Computed values

| Compound | Space group | Case | Theory | Remark | Result |
|---|---|---|---|---|---|
| Hf-doped layered hexagonal Al0.75Sc0.25N with charge-compensating cation vacancies (Hf on 6.25%, vacancies on 2.08% of cation sites), layers held flat | - | Al32Sc12Hf3N48 SQS supercell, one configuration, coherent with wurtzite (0001) at +1% biaxial strain | HSE06 on r²SCAN+rVV10 geometries | this method missed its lab check | calculated band gap E_g (counting any defect levels) 2.7 eV |
| HF-induced splitting of Si(OSiH3)2(OH)-OSiH3 (SiO2 model cluster) at its Si–O bond under aqueous conditions | - | associative attack at 1 molar etchant, with 3 more water molecules included explicitly | PBE0-D3(BJ)/SMD//B3LYP-D4 | this method missed its lab check | relative Gibbs energy of the pre-reactive complex (25 °C, separated reactants as zero) 18.4 kJ mol⁻¹ |
| wurtzite AlN | - | (O_{N} + V_{N}) complex, charge -1, Cs symmetry, atom: the defect's O, with 3 Al as neighbours | r²SCAN | - | on-site force constant along the stiffest axis (all other atoms fixed) 21.6 eV/Å²; middle eigenvalue of the on-site force-constant matrix with all other atoms held fixed 15.2 eV/Å²; on-site force constant along the softest direction (all other atoms fixed) 5.84 eV/Å² |
| HCOOH* → HCOO* + H* step on an Rh(111) slab with 2.5 Me-amd per nm² already adsorbed | - | 1.57 nm² cell, Me-amd: N,N'-dimethylacetamidinate | rev-vdW-DF2 | this method missed its lab check on clean surfaces' barriers; the clean surface's value is doubtful; the clean surface's cell may differ in width | transition-state energy relative to that on the clean surface, both referenced to the gas phase -0.13 eV |
| diffusion of the pair of substitutional W and a vacancy on Al sites along the Σ3 (112)[1-10] symmetric tilt grain boundary in L12 Al3Sc | - | - | r²SCAN | not checked against measurements | defect formation energy at the boundary minus that of the same defect in bulk Al3Sc -1.35 eV |
| clean Ag(111) surface after uptake of 4.6 H atoms/nm² | - | periodic surface cell, 0.86 nm² in area | r²SCAN+rVV10 | this method missed its lab check on level shifts | E_vac − E_F 4.65 eV; work function change relative to the unmodified surface 0.14 eV |
| monoclinic HfO2(010) between Pt(111) electrodes | - | added O atom (bonded to 1 Pt at 2.00 Å and 2 Hf at 2.06 to 2.07 Å; 1.9 Å into the monoclinic HfO2(010) from the electrode's outer plane) at interstitial O (1.9 Å into the monoclinic HfO2(010) from the electrode's outer plane) in a stack | r²SCAN | one small model of the interface | topological (Bader) charge of O in the ground state -1.17 e; electron accumulation on the atom upon its core ionization, counted over bands within approx. 1 eV of the Fermi level -0.03 |
| bixbyite Y2O3 | - | (F_{O} + Si_{Y}) complex, charge +2, on the Y site with 6 O at 2.25 to 2.33 Å, atom: F with 3 Y at 2.25 to 2.30 Å and 3 O at 2.75 to 2.81 Å, part of the defect | r²SCAN ΔSCF | such values missed their lab check, which had only other elements | F 1s binding energy minus that of fluorine substituting for oxygen in charge state +1 -0.26 eV; initial-state F 1s binding-energy shift with respect to the F_O defect with charge +1 -0.29 eV; core-hole screening contribution to the F 1s binding-energy shift with respect to substitutional F_O with charge +1 0.03 eV |
| α-quartz SiO2(10-10) surface with 7.6 vicinal silanols/nm² | - | band of the antisymmetric C-H stretch of CH3 bonded to Si (6 modes per cell) at the reacting site after the step O-H* + SiMe3(NMe2) → O-SiMe3* + HNMe2, computational cell 1.3 nm² in area | GGA-PBEsol | the product may have lower forms | mean bond length ⟨r⟩ of the stretching bonds 1.103 angstrom |
| low-density amorphous structure of InGaZnO4 at 4.75 grams per cubic centimetre | - | Ga atom (neighbours O at 1.83, 1.83 and 1.85 Å; H at 1.62 Å; nearest metal Ga at 2.97 Å; 1.62 Å from the defect) at an O vacancy holding two H (charge 0; as two H on metals; the missing O was bonded to 1 In and 3 Zn; nearest metals Zn at 1.8 Å, In at 1.9 Å, Zn at 2.0 Å, Zn at 3.2 Å and Zn at 3.2 Å) | LAK on r²SCAN geometries | such values missed their lab check; a learned potential made the glass; includes a lasting rearrangement of the glass; the sign means little, as η is near 1 | nuclear quadrupole coupling constant C_Q of ⁷¹Ga -5.2 MHz; asymmetry parameter of the nuclear quadrupole interaction 0.94 |
| Mo at the Σ5(001) twist GB in fcc Ir | - | substituted for Ir, areal solute concentration 2.71 atoms/nm² | r²SCAN + Landauer transport | this method missed its lab check on pure metals' clean boundaries; may not be converged | excess specific resistance relative to the clean boundary 0.122 fΩ m²; RA 0.726 fΩ m²; average probability of electron reflection 59.5 %; conductance per area from the Landauer formula 0.8201 ×10¹⁵ S/m² |
| TaN | P-6m2 | cleavage through a sheet of F on N sites in the (10-10) plane, WC-type structure, 2.95 F per nm² or 1 per 4 primitive cells of the plane, neutral cell, cut between atomic planes 1.70 Å apart, with N outermost on one side and Ta on the other | RPBE on rescaled r²SCAN geometries | not checked against measurements; may be of another magnetic state; the clean faces are a reconstruction, which may need heat to form | relaxed ΔW_sep per F atom (bulk-to-surface E_seg, negative if embrittling) -4.47 eV; relative shift of the relaxed separation work from the pure-crystal value -71.1 %; relaxed work of separation W_sep (both surfaces combined) 0.842 J m-2 |
| gas-phase ion-pair formation e⁻ + SbMe2(OSiMe3) → SbMe(OSiMe3)⁺ + CH3⁻ + e⁻ | - | - | CCSD(T)//ωB97X-D3(BJ) | not checked against measurements | thermodynamic threshold energy at 0 K 9.54 eV |
| a-InGaO (In:Ga = 1:5) | - | O atom (neighbours Ga at 1.93 Å (which has 5 O), Ga at 1.96 Å (4 O), In at 2.10 Å (6 O), In at 2.28 Å (6 O); 3.58 Å from the defect) at an O vacancy (charge +2; the missing O was bonded to 3 Ga; nearest metals Ga at 1.6 Å, Ga at 2.4 Å, Ga at 3.1 Å, In at 3.3 Å and Ga at 3.6 Å) | r²SCAN ΔSCF | not checked against measurements; a learned potential made the glass; includes a lasting rearrangement of the glass; without the cell's charged background, about 0.2 eV higher per unit of positive charge | O 1s BE shift vs. mean O BE of the defect-free film 0.19 eV |
| scission of surface-bound SiCl2CH3 into surface-bound CH3 and SiCl2 on the Co/Si termination of CoSi2(110) | - | - | rev-vdW-DF2 | not checked against measurements | reaction energy relative to isolated adsorbed species, without coadsorbate interactions 0.32 eV |
| aqueous cleavage of the B-O bond of [BF3-OSiH3]⁻ (a cluster model of borosilicate glass) by water (helped by H3PO4) | - | with 3 extra water molecules treated explicitly, 1 mol L⁻¹ etchant, direct pathway involving no adduct | ωB97M-V/SMD//B3LYP-D4 | this method missed its lab check | reactant complex (RC) electronic energy relative to infinitely separated reactants -43.8 kJ mol⁻¹; electronic energy of the transition state relative to the separated reactants (B-O forms, B-O breaks and H transfer) 71.4 kJ/mol; relative electronic energy of the product complex (separated reactants set to zero) -36.2 kJ mol⁻¹ |
| 1L-WS2 | - | one impact of a neutral 25 eV Ar atom, incidence: normal, aim offset: 0.1 Å from center of widest top-layer gap, impact parameters: 1.73 Å (S, top) and 1.87 Å (S, top), slab: 0 K, depth origin: highest host atom (negative = above) | r²SCAN molecular dynamics | one trajectory, not a mean | projectile–nearest-atom separation at 80.7 fs 2.44 angstrom; projectile–nearest-atom separation at 164.4 fs 2.52 angstrom; projectile–nearest-atom separation at 195.8 fs 2.65 angstrom; projectile–nearest-atom separation at 204.8 fs 3.21 angstrom; projectile–nearest-atom separation at 222.1 fs 4.16 angstrom |
| a-GaZnO (Ga:Zn = 1:1) | - | Zn atom (bonded to 5 O; to 4 O without the defect; 2.83 Å from the defect) at an O vacancy (charge +2; the missing O was bonded to 1 Ga and 2 Zn; nearest metals Zn at 1.9 Å, Ga at 2.4 Å, Zn at 2.4 Å, Ga at 2.7 Å and Zn at 2.8 Å) | r²SCAN | not checked against measurements; a learned potential made the glass; without the cell's charged background, about 0.2 eV higher per unit of positive charge; with the core hole its sign may differ | initial-state Zn 1s core-level binding energy shift relative to the Zn average in the defect-free film 0.16 eV; initial-state Zn 1s core-level binding energy shift relative to the same atom in the defect-free structure -0.09 eV |
| Ta | Im-3m | randomly placed Ti atoms on Ta sites, 25.0 per 100 lattice sites, atoms at rest, averaged over directions | PBEsol + Kubo-Greenwood | spin-orbit coupling, which is left out, would probably raise it | residual resistivity ρ_0 13.8 μΩ·cm; ratio of residual resistivity ρ_0 to defect content 0.55 μΩ cm per % of sites |
| gaseous Al(iPr)2 | - | name: diisopropylaluminium | binary-encounter-Bethe (BEB) theory on G0W0 levels//ωB97X-D3(BJ) | this method missed its lab check | peak electron-impact TICS 22.3 Å² |
| α-Al2O3 | - | Pt_{Al} defect, M_tot = 1 μ_B at q = 0, M_tot = 2 μ_B at q = -1 | HISS | such values missed their lab check | Franck–Condon relaxation energy in charge state 0 after a vertical transition from charge state -1 1.76 eV; S_HR in charge state 0, from the geometry of charge state -1 31; effective vibrational energy ħΩ of the charge 0 state along the 0/-1 configuration coordinate 51 meV; Franck–Condon relaxation energy in charge state -1 after a vertical transition from charge state 0 1.86 eV; S_HR in charge state -1, from the geometry of charge state 0 35; effective vibrational energy ħΩ of the charge -1 state along the 0/-1 configuration coordinate 46 meV |
| m-ZrO2 | - | (Cl_{O} + Y_{Zr}) complex, charge -1, spin 1/2, on the O site with 3 Zr at a mean 2.09 Å, about C1 symmetry, nucleus: Zr with 6 O at 2.09 to 2.29 Å and 1 Cl at 2.46 Å, with the most spin | r²SCAN on HSE06 geometries | hardly checked against measurements for such a metal; much of the isotropic part may be the PAW potential's error; the isotropic part is numerically unsure by about 3 MHz; the orbital term is left out, and may be large; the isotropic part lacks core polarization; in a test radical the isotropic part was over 25% off the all-electron value | isotropic hyperfine parameter a for zirconium-91 48.1 MHz |
| vapor-phase oxidative addition Ir(Me-amd)(CO) + CH3CH2I ⟶ Ir(Me-amd)(C2H5)I(CO) | - | Me-amd: N,N'-dimethylacetamidinate | transition-state theory with Eckart tunneling on ωB97M-V//ωB97X-D3(BJ) | this method missed its lab check on rates; overstated, as the saddle lies below the reactants; may be far slower at low pressure; backside and radical paths weren't searched | log₁₀[k_∞(100 °C)/(cm³ molec⁻¹ s⁻¹)] -9.9; log₁₀[k_∞(200 °C)/(cm³ molec⁻¹ s⁻¹)] -11.0; log₁₀[k_∞(300 °C)/(cm³ molec⁻¹ s⁻¹)] -11.8; log₁₀[k_∞(400 °C)/(cm³ molec⁻¹ s⁻¹)] -12.4 |
| amorphous In-Ga-Zn oxide (In:Ga:Zn = 1:3:6) | - | In atom (bonded to 5 O and 1 H; to 6 O without the defect; 1.94 Å from the defect) at an O vacancy holding one H (charge -1; as H on metal; the missing O was bonded to 3 In and 1 Zn; nearest metals In at 2.1 Å, Zn at 2.3 Å, In at 2.4 Å, In at 2.4 Å and In at 3.1 Å) | r²SCAN | such values missed their lab check, which had only other elements; a learned potential made the glass; it may ionize in a larger cell; metals trap two of the electrons, and in HSE06 such forms are almost never as stable as charge +1 | ¹¹⁵In quadrupolar coupling constant C_Q 242 MHz; asymmetry parameter of the nuclear quadrupole interaction 0.42 |
| bare tetragonal SrTiO3(001), SrO-ended | - | ordered monolayer of the amine C4H11N (R-NH2 → RNH2*, R = butyl), 4.95 molecules per nm², 3 per cell | optB88-vdW on rev-vdW-DF2 geometries | this kind of calculation missed its lab check; such changes were mostly too negative | work function shift ΔΦ on coating (vacuum-level step, excluding band bending) -0.31 eV |
| amorphous In-Ga-Zn oxide (In:Ga:Zn = 1:3:2) | - | Zn atom (bonded to 5 O at 1.95 to 2.26 Å), defect-free, quenched sample 6 | HSE06 on r²SCAN geometries | such values missed their lab check; a learned potential made the glass | ⁶⁷Zn quadrupolar coupling constant C_Q 20.9 MHz |
| HfSiO4 | I41/amd | interstitial Pt | r²SCAN with HSE06 band edges | a lower state may be missing; a charge may not be stable; such peaks were too low in GaN | free-to-bound emission peak (radiative electron capture, initial q = +1) 2.70 eV |
| O vacancy near the SiO2/4H-SiC interface on the polar basal-plane faces | - | 1.2 Å into the amorphous SiO2 from interface 2, the C face, (000-1), of 4H-SiC against SiO2, total charge 0, reaction: among the atoms of Si-Si + H2, a step that breaks H-H and forms Si-H and Si-H | r²SCAN | one path at one site in one model; a more direct path may be much lower; not checked against measurements | forward activation energy 0.82 eV; reverse barrier 2.84 eV |
| inverse spinel SnZn2O4 | P4122 | Na_{Sn} defect | HSE06 | - | zero-phonon line energy E_ZPL for capture of a hole by the defect with charge -1 1.78 eV |
| F_O-doped α-Ga2O3 (R-3c) at 2.08% O-site occupancy (1.3×10^21 cm^-3) | - | periodically repeated neutral dopants, lattice constants fixed at the undoped r2SCAN values, no SOC | LAK on r²SCAN geometries | the same calculation in HSE06 missed its lab check | E_F − E_VBM 5.018 eV; optical effective mass of the conduction electrons 0.440 mₑ; bare plasma energy 2.02 eV |
| wurtzite CdSe (P6₃mc) containing 1.1×10²¹ cm⁻³ of Br on the Se site (6.25% substitution) | - | ordered neutral dopants, r2SCAN+rVV10 lattice parameters of the pristine host, spin-orbit coupling neglected | TASK on r²SCAN geometries | not checked against measurements | calculated undoped host band gap 2.083 eV |
| perovskite BaZrO3 with 1 Mg for Zr and 1 W for Zr in 8 formula units | - | lowest arrangement found, stress-free, space group C2/m, pseudocubic axes a ≤ b ≤ c | GGA-PBEsol | the same calculation in PBEsol on the r2SCAN+rVV10 structure missed its lab check | aa component of the electronic dielectric tensor 4.96; bb component of the electronic dielectric tensor 4.96; ε_∞ along c 4.94 |